r2SCAN on HSE06 geometries predicts that a C(Si)-Ti(Si) pair in 4H-SiC [P63mc] (4H polytype, charge -1, spin 1/2, on the quasi-cubic site of Si and the quasi-cubic site of Si, about C1 symmetry, nucleus: Ti with 4 C at 2.05 to 2.10 Å, part of the defect and with the most spin) (remark: not checked against measurements) has a quadrupole coupling eQVzz/h of ⁴⁷Ti of 29.0 MHz.
DD-PBE0 on HSE06 geometries gives Tc(Ti) in tetragonal TiSrO3 [I4/mcm] (charge -1, spin 1, about C2h symmetry, nucleus: Ti with 6 O at 1.87 to 2.00 Å, 3.88 Å from the atom with the most spin, mean of 2 alike) (remark: not checked against measurements; some of the distortion may be the host's own) a quadrupole coupling eQVzz/h of ⁴⁷Ti of -13.4 MHz.
PBEsol on HSE06 geometries gives Mn(Ti) in rutile TiO2 (charge +1, spin 2, about C1 symmetry, nucleus: Ti with 6 O at 1.81 to 2.19 Å, 3.82 Å from the atom with the most spin, mean of 2 alike) (remark: not checked against measurements; a lower, rearranged state exists; the sign means little, as η is near 1) a quadrupole coupling eQVzz/h of ⁴⁷Ti of 17.2 MHz.
DD-PBE0 on HSE06 geometries predicts that a C(O)-Ti(Zr) pair in monoclinic ZrO2 (charge -1, spin 1/2, on the O site with 4 Zr at a mean 2.21 Å, about C1 symmetry, nucleus: Ti with 6 O at 1.91 to 2.42 Å and 1 C at 1.99 Å, part of the defect, 1.99 Å from the atom with the most spin) (remark: not checked against measurements; this charge is never the stable one) has a quadrupole coupling eQVzz/h of ⁴⁷Ti of -52.3 MHz.
r2SCAN on HSE06 geometries gives Ti on Mg's site next to a vacancy of Mg in MgO [Fm-3m] (charge -2, spin 1, about C2v symmetry, nucleus: Ti with 6 O at 2.09 to 2.21 Å, part of the defect and with the most spin) (remark: not checked against measurements) a quadrupole coupling eQVzz/h of ⁴⁷Ti of -34.2 MHz.